At the DFT (r2SCAN) level, an O atom (bonded to 3 In and 1 Ga; 1.53 Å from the defect) at an O vacancy (charge +2; the missing O was bonded to 2 In, 1 Ga and 1 Zn; nearest metals Ga at 2.0 Å, In at 2.1 Å, Zn at 2.2 Å, In at 2.2 Å and In at 3.4 Å) in amorphous oxide with a metal composition of In:Ga:Zn = 3:2:1 (remark: such values missed their lab check; a learned potential made the glass) shows a NQCC C_Q for ¹⁷O of -4.79 MHz and a ηQ of 0.68.